We ran DFT-r2SCAN on a (001)-oriented surface of MnP-type RhSb (Sb termination above Rh) and found that its outward relaxation of surface Sb atoms relative to the slab center is 0.07 Å.
We ran r2SCAN+U on the (011) surface of MnFe(BO3)2 (P-1) (ending in 2 O over MnFeB2O2) and found that its outward relaxation of surface O atoms relative to the slab center is -0.02 Å.
When a (100)-oriented surface of B2 Cr1 Mo2 (P4/mbm) (a half layer of Cr termination above B) is calculated with DFT-r2SCAN, the outward relaxation of surface Cr atoms relative to the slab center is 0.14 Å.
We ran DFT-r2SCAN on a (011)-oriented surface of Ag1 O4 Pd1 Rh1 (Imma) (a half layer of Pd termination above Ag) and found that its outward relaxation of surface Pd atoms relative to the slab center is 0.08 Å.
When a (102)-oriented surface of Cu2 Sm1 Sn2 (P4/nmm) (Cu termination above Sm) is calculated with DFT-r2SCAN, the outward relaxation of surface Cu atoms relative to the slab center is -0.68 Å.
We ran r2SCAN+rVV10 on a (101)-oriented surface of Ba2 Mn1 S3 (Pnma) (Ba termination above 2 S and BaS) and found that its outward relaxation of surface Ba atoms relative to the slab center is -0.35 Å.
When the (001) surface of BaGdFe2O5 (Pmma) (ending in half a plane of Ba2O2 over Fe) is calculated with r2SCAN+U, the outward relaxation of surface O atoms relative to the slab center is -0.07 Å and the outward relaxation of surface Ba atoms relative to the slab center is -0.13 Å.
When a (0001)-oriented surface of Fe6 Ge6 Nb1 (P6/mmm) (a half layer of Ge termination above Ge) is calculated with DFT-r2SCAN, the outward relaxation of surface Ge atoms relative to the slab center is 0.10 Å.